Formula & Space group & System & Theory & Remark & Result \\
\hline
GaCoBa2 & R3m & on the lattice of Ba2PtGa & HSE06 & - & lowest optical phonon at the zone centre (negative if imaginary) -66.10 cm⁻¹ \\
PdSi2 & Fm-3m & - & HSEsol & - & calculated band gap 0.00 eV \\
Mn2V & I4/mmm & - & BLYP & - & density of states within about 0.2 eV of the Fermi level 1.279 states/eV per atom; mean Fermi velocity 2.952 10⁵ m/s \\
Ag2Pd3Mg & P-3m1 & - & PET-OMat-S (machine-learned potential) & - & volume 16.4 Å³ per atom \\
ordered AlAs0.25Sb0.75 & P3m1 & - & PET-OMat-S (machine-learned potential) & - & formation energy -0.20 eV per atom \\
InGaAlBAs4 & I-4 & - & HISS & - & volume 21.1 Å³ per atom \\
Zn2AsN3 & Cmc2_1 & - & PET-OMAD-S (machine-learned potential) & - & bulk modulus 159 GPa \\
HfSeH2 & R-3m & -3% biaxial strain in the (0001) plane & DD-r2SCANH & - & calculated smallest direct gap 1.682 eV \\
HfCaN2 & R-3m & - & DD-RSH-CAM+SOC & - & calculated band gap 1.60 eV \\
CaBa2S3 & Immm & - & r²SCAN & doubtful & mean electron effective mass 0.44 electron masses \\
Al2Pt2LaCd & P-3m1 & - & PBEsol & - & lowest optical phonon at the zone centre (negative if imaginary) 75.82 cm⁻¹ \\
Cu3BiTe4 & C2/m & - & HSE06 & - & volume 25.1 Å³ per atom \\